r2SCAN+rVV10 run on C15H15NSe2 (P-1) finished: nearest-neighbour C–H distance = 1.08 angstrom, nearest-neighbour C–N distance = 1.33 angstrom, closest C–C contact distance = 1.39 angstrom, nearest-neighbour C–Se distance = 1.96 angstrom
r2SCAN run on Y12In3Al (P4/mmm) finished: nearest-neighbour Y–Al distance = 3.39 angstrom, closest Y–Y contact distance = 3.39 angstrom, nearest-neighbour Y–In distance = 3.43 angstrom
r2SCAN+U+rVV10 run on Tl2MnGeBr6 (R-3) finished: nearest-neighbour Mn–Br distance = 2.66 angstrom, nearest-neighbour Ge–Br distance = 2.76 angstrom, nearest-neighbour Tl–Br distance = 3.29 angstrom
r2SCAN+U run on RbMnCr2O8 (P-1) finished: nearest-neighbour Cr–O distance = 1.60 angstrom, nearest-neighbour Mn–O distance = 1.90 angstrom, nearest-neighbour Rb–O distance = 2.91 angstrom
r2SCAN+rVV10 run on Cs2Rb2BeAs2 (R-3m) finished: nearest-neighbour Be–As distance = 2.07 angstrom, nearest-neighbour Rb–Be distance = 3.56 angstrom, nearest-neighbour Cs–As distance = 3.65 angstrom
r2SCAN run on Pd13S3 (Fd-3m) finished: nearest-neighbour Pd–S distance = 2.22 angstrom
r2SCAN run on Zr2AuGa2 (P4/mbm) finished: closest Ga–Ga contact distance = 2.50 angstrom, nearest-neighbour Au–Ga distance = 2.58 angstrom, nearest-neighbour Zr–Ga distance = 2.81 angstrom
r2SCAN+rVV10 run on CsKSn2O3 (R-3m) finished: nearest-neighbour Sn–O distance = 2.04 angstrom, nearest-neighbour K–O distance = 3.02 angstrom, nearest-neighbour Cs–O distance = 3.14 angstrom
r2SCAN run on LaAgSi (P-6m2) finished: nearest-neighbour Ag–Si distance = 2.54 angstrom, nearest-neighbour La–Ag distance = 3.32 angstrom
r2SCAN run on Hf2Co3Cu4 (Fmmm) finished: closest Co–Co contact distance = 2.33 angstrom, closest Cu–Cu contact distance = 2.38 angstrom, nearest-neighbour Hf–Cu distance = 2.75 angstrom
r2SCAN run on ScTaN2 (R3m) finished: nearest-neighbour Sc–N distance = 2.16 angstrom, nearest-neighbour Ta–N distance = 2.20 angstrom
r2SCAN run on Sc4HfAu5 (P4/mmm) finished: nearest-neighbour Sc–Au distance = 2.93 angstrom, nearest-neighbour Hf–Au distance = 2.94 angstrom
r2SCAN run on Ca2MgRh2Sn3 (Cm) finished: nearest-neighbour Rh–Sn distance = 2.70 angstrom, nearest-neighbour Mg–Rh distance = 2.73 angstrom, nearest-neighbour Ca–Rh distance = 2.93 angstrom
r2SCAN run on Mg6PdAu5 (Immm) finished: nearest-neighbour Mg–Au distance = 2.78 angstrom, nearest-neighbour Mg–Pd distance = 2.79 angstrom
r2SCAN+rVV10 run on RbNaPuCl6 (P-31c) finished: nearest-neighbour Pu–Cl distance = 2.61 angstrom, nearest-neighbour Na–Cl distance = 2.77 angstrom, nearest-neighbour Rb–Cl distance = 3.23 angstrom
r2SCAN run on Na4PbF6 (Cmcm) finished: nearest-neighbour Na–F distance = 2.21 angstrom, nearest-neighbour Pb–F distance = 2.42 angstrom
r2SCAN run on CaScCo4 (F-43m) finished: closest Co–Co contact distance = 2.47 angstrom, nearest-neighbour Ca–Co distance = 2.92 angstrom, nearest-neighbour Sc–Co distance = 2.92 angstrom
r2SCAN+U run on Mn2AmCmO6 (Pmn2_1) finished: nearest-neighbour Mn–O distance = 1.92 angstrom, nearest-neighbour Am–O distance = 2.32 angstrom, Cm–O nearest-neighbor distance = 2.35 angstrom
r2SCAN+rVV10 run on Sr5Bi3N (I4/mcm) finished: nearest-neighbour Sr–N distance = 2.35 angstrom, closest Bi–Bi contact distance = 3.09 angstrom, nearest-neighbour Sr–Bi distance = 3.38 angstrom
r2SCAN+U run on Ra2PuSnO6 (Fm-3m) finished: nearest-neighbour Sn–O distance = 2.08 angstrom, nearest-neighbour Pu–O distance = 2.23 angstrom, nearest-neighbour Ra–O distance = 3.05 angstrom
r2SCAN run on BaZn2Sn2 (P4/nmm) finished: nearest-neighbour Zn–Sn distance = 2.68 angstrom, nearest-neighbour Ba–Sn distance = 3.61 angstrom
r2SCAN+rVV10 run on C16H12F4N2O3S (P-1) finished: nearest-neighbour H–O distance = 0.98 angstrom, nearest-neighbour H–N distance = 1.01 angstrom, nearest-neighbour C–H distance = 1.08 angstrom, nearest-neighbour C–O distance = 1.23 angstrom, nearest-neighbour C–F distance = 1.34 angstrom, closest C–C contact distance = 1.37 angstrom
r2SCAN run on ordered Ge0.3125Si0.6875 (P1) finished: closest Si–Si contact distance = 2.35 angstrom, nearest-neighbour Ge–Si distance = 2.39 angstrom
r2SCAN run on Cr3Mn3B4 (Amm2) finished: closest B–B contact distance = 1.78 angstrom, nearest-neighbour Mn–B distance = 2.18 angstrom, nearest-neighbour Cr–B distance = 2.20 angstrom
r2SCAN+U run on NaAg2PuCl6 (R-3) finished: nearest-neighbour Ag–Cl distance = 2.66 angstrom, nearest-neighbour Pu–Cl distance = 2.74 angstrom, nearest-neighbour Na–Cl distance = 2.79 angstrom
r2SCAN run on Sr3Cu2Ag4 (C2/m) finished: nearest-neighbour Cu–Ag distance = 2.58 angstrom, nearest-neighbour Sr–Ag distance = 3.30 angstrom
r2SCAN run on Ba2Ag3Sn (Fmmm) finished: closest Ag–Ag contact distance = 2.78 angstrom, nearest-neighbour Ag–Sn distance = 2.78 angstrom, nearest-neighbour Ba–Ag distance = 3.58 angstrom
r2SCAN+U run on TlCuZrF7 (Cmcm) finished: nearest-neighbour Cu–F distance = 1.95 angstrom, nearest-neighbour Zr–F distance = 2.03 angstrom, nearest-neighbour Tl–F distance = 2.82 angstrom
r2SCAN run on Sr5Al2Si7 (C2/m) finished: closest Si–Si contact distance = 2.40 angstrom, nearest-neighbour Al–Si distance = 2.41 angstrom, nearest-neighbour Sr–Si distance = 3.18 angstrom
r2SCAN run on Mg8RuGa2 (C2/m) finished: nearest-neighbour Mg–Ru distance = 2.69 angstrom, nearest-neighbour Mg–Ga distance = 2.79 angstrom
r2SCAN run on Nb6Cr5Fe (Immm) finished: nearest-neighbour Nb–Cr distance = 2.67 angstrom, nearest-neighbour Nb–Fe distance = 2.67 angstrom
r2SCAN run on RbWO2F3 (Imma) finished: nearest-neighbour W–O distance = 1.72 angstrom, nearest-neighbour W–F distance = 1.91 angstrom, nearest-neighbour Rb–O distance = 2.84 angstrom